DFT results

Calculations on Nb2VAu9 (P-3m1) with HSEsol yield a magnetic moment of 0.77 μB/atom.
Calculations on WCo3AlCu (I4/mmm) with HSE06 (remark: doubtful: it relaxed to a cell whose proportions differ from the given one's by over 8%) yield a magnetic moment of 0.87 μB/atom.
With r2SCAN, we obtain for MnAl (P4/mmm) a magnetic moment of 1.62 μB/atom.
Calculations on MnPd$_{8}$ (I4/mmm) with PBEsol yield a magnetic moment of 0.58 μB/atom.
Calculations on TiReSSe$_{3}$ (P3m1) with r2SCAN yield a magnetic moment of 0.15 μB/atom.
Calculations on FeCo$_{4}$ (I4/m) with PBEsol yield a magnetic moment of 1.78 μB/atom. Measurements on Fe0.2Co0.8 (alloy) find a saturation moment per atom of 1.95 μB.
With PBEsol, we obtain for Mn$_{2}$NiPt$_{9}$ (P$\bar{3}$m1) (biaxially strained by +2.4% in the (0001) plane, cell otherwise fixed) a magnetic moment of 0.80 μB/atom.
Calculations on FeRh$_{2}$In (P4/mmm) with N12 yield a magnetic moment of 1.03 μB/atom.
With r2SCAN, we obtain for NaMoTl$_{2}$F$_{6}$ (Fm$\bar{3}$m) (biaxially strained by +2% in the (111) plane, cell otherwise fixed) a magnetic moment of 0.30 μB/atom.
With HISS, we obtain for LaMn2SbAs (Cmcm) a magnetic moment of 1.78 μB/atom.
Calculations on Zr$_{2}$CrMn$_{2}$Fe (C2/m) with rVV10 (remark: doubtful) yield a magnetic moment of 0.52 μB/atom.
With r2SCAN+SOC, we obtain for Ag3UO4 (I4/mmm) a magnetic moment of 0.12 μB/atom.
With HSE06, we obtain for BaMnO$_{2}$ (Cmcm) a magnetic moment of 0.97 μB/atom.
With optPBE-vdW, we obtain for Rb$_{2}$CrH$_{5}$ (P4/mmm) (remark: not the ground state) a magnetic moment of 0.38 μB/atom.
With HISS, we obtain for MnPt$_{5}$ (Cmmm) a magnetic moment of 1.08 μB/atom.
With LDA, we obtain for Mo$_{2}$Ru$_{3}$Ni (P$\bar{6}$m2) a magnetic moment of 0.00 μB/atom.
Calculations on Co$_{3}$Si (Fm$\bar{3}$m) with HSE06 yield a magnetic moment of 1.14 μB/atom.
With mTASK, we obtain for LiNi$_{2}$IO$_{6}$ (R3) a magnetic moment of 0.00 μB/atom.
Calculations on YMn2Ga2C (P4/mmm) (-1% uniaxial strain along [100]) with HISS yield a magnetic moment of 1.02 μB/atom.
With PBEsol+SOC, we obtain for PtPdNi$_{4}$ (F$\bar{4}$3m) (in the MnPdNi$_{4}$ lattice) a magnetic moment of 0.48 μB/atom.
Calculations on OsHBr$_{6}$ (C2/m) (at a pressure of 4 GPa) with LDA yield a magnetic moment of 0.00 μB/atom.
Calculations on CoNiGa$_{2}$ (P4/mmm) with optB88-vdW yield a magnetic moment of 0.16 μB/atom.
Calculations on TaCo (Pm$\bar{3}$m) (in the VCo lattice) with HSEsol yield a magnetic moment of 0.91 μB/atom.
With r2SCAN+rVV10, we obtain for ZrRhCo4 (F-43m) a magnetic moment of 1.18 μB/atom.